| Crystal | Space group | experimental value | Method | Remark | Result |
|---|---|---|---|---|---|
| Ag3SnP7 | P21/m | - | DFT (r2SCAN) | - | optical permittivity ε_opt 14.3; ionic part of the relative permittivity 1.09; optical refractive index 3.78; linear birefringence 0.356; normal-incidence reflectance below the band gap 0.338; electronic dipole polarizability 43.0 Å³ per formula unit |
| BaSrAg2S2F2 | P4mm | - | hybrid DFT (HSE06) | - | optical permittivity ε_opt 4.52; optical refractive index 2.13; linear birefringence 0.220; normal-incidence reflectance below the band gap 0.130; electronic dipole polarizability 20.6 Å³ per formula unit |
| Ca2Al2SiO7 (dicalcium aluminosilicate) | P2_1 | Ca2Al2SiO7 (gehlenite, P-421m): refractive index 1.669 (at 589 nm), size of the birefringence 0.011 | hybrid DFT (HSE06) | - | optical permittivity ε_opt 2.74; optical refractive index 1.66; linear birefringence 0.010; normal-incidence reflectance below the band gap 0.061; electronic dipole polarizability 13.1 Å³ per formula unit |
| inverse perovskite barium lithium fluoride | - | refractive index 1.64 (at 193 nm) | hybrid DFT (HSE06) | - | optical permittivity ε_opt 2.44; optical refractive index 1.56; linear birefringence 0.000; normal-incidence reflectance below the band gap 0.048; electronic dipole polarizability 4.88 Å³ per formula unit |
| potassium sodium vanadium fluoride (K2NaVF6) | R-3m | - | hybrid DFT (HSE06) | - | optical permittivity ε_opt 2.04; optical refractive index 1.43; linear birefringence 0.003; normal-incidence reflectance below the band gap 0.031; electronic dipole polarizability 8.76 Å³ per formula unit |
| Ba2ZnO3 | C2/c | - | DFT (r2SCAN) | - | optical permittivity ε_opt 3.89; ionic part of the relative permittivity 11.6; optical refractive index 1.97; linear birefringence 0.023; normal-incidence reflectance below the band gap 0.107; electronic dipole polarizability 12.9 Å³ per formula unit |
| MgHg3S4 | P-43m | - | r2SCAN and r2SCAN+rVV10 | - | optical permittivity ε_opt 7.18; ionic part of the relative permittivity 9.52; optical refractive index 2.68; linear birefringence 0.000; normal-incidence reflectance below the band gap 0.208; electronic dipole polarizability 31.9 Å³ per formula unit |
| titanium vanadium oxide (Ti3V5O16) | Cm | - | hybrid DFT (HSE06) | - | optical permittivity ε_opt 5.78; optical refractive index 2.40; linear birefringence 0.192; normal-incidence reflectance below the band gap 0.170; electronic dipole polarizability 38.5 Å³ per formula unit |
| HoWO4Cl | C2/m | - | hybrid DFT (HSE06) | - | optical permittivity ε_opt 3.24; optical refractive index 1.80; linear birefringence 0.095; normal-incidence reflectance below the band gap 0.082; electronic dipole polarizability 12.2 Å³ per formula unit |
| ZnGaAlS4 | I-4 | - | DFT (r2SCAN) | - | optical permittivity ε_opt 5.10; ionic part of the relative permittivity 2.87; optical refractive index 2.26; linear birefringence 0.024; normal-incidence reflectance below the band gap 0.149; electronic dipole polarizability 20.2 Å³ per formula unit |
| Ni2Fe3P6TeO24 | R3 | - | r2SCAN+U and HSE06 | - | optical permittivity ε_opt 3.44; ionic part of the relative permittivity 6.10; optical refractive index 1.85; linear birefringence 0.023; normal-incidence reflectance below the band gap 0.090; electronic dipole polarizability 46.7 Å³ per formula unit |
| hexagonal perovskite Ba3CaRu2O9 | - | - | hybrid DFT (HSE06) | - | optical permittivity ε_opt 4.62; optical refractive index 2.15; linear birefringence 0.140; normal-incidence reflectance below the band gap 0.133; electronic dipole polarizability 28.8 Å³ per formula unit |
| cesium cobalt selenide (Cs2CoSe2) | Ibam | - | r2SCAN+rVV10 and HSE06 | - | optical permittivity ε_opt 4.20; ionic part of the relative permittivity 3.09; optical refractive index 2.05; linear birefringence 0.241; normal-incidence reflectance below the band gap 0.118; electronic dipole polarizability 21.1 Å³ per formula unit |
| zinc gallium aluminum selenide (ZnGaAlSe4) | I-4 | - | hybrid DFT (HSE06) | - | optical permittivity ε_opt 5.98; optical refractive index 2.44; linear birefringence 0.015; normal-incidence reflectance below the band gap 0.176; electronic dipole polarizability 25.1 Å³ per formula unit |
| Bi(CO3)F | P-62m | - | DFT (r2SCAN) | has imaginary modes | optical permittivity ε_opt 4.17; optical refractive index 2.04; linear birefringence 0.235; normal-incidence reflectance below the band gap 0.117; electronic dipole polarizability 8.67 Å³ per formula unit; maximum polar-mode LO frequency ω_LO 1565 cm^-1 |
| CaPdSeO6 | P312 | - | hybrid DFT (HSE06) | - | optical permittivity ε_opt 4.48; optical refractive index 2.12; linear birefringence 0.507; normal-incidence reflectance below the band gap 0.128; electronic dipole polarizability 13.9 Å³ per formula unit |